vdW-DF2 gives IrAgPtNiAl4 [Amm2] (remark: doubtful: it includes the strain energy of another functional's geometry) an energy of mixing ΔE_mix (reference states: IrPt2NiAl4 and IrAg2NiAl4, both in space group I4mm) of 8.826 meV/atom.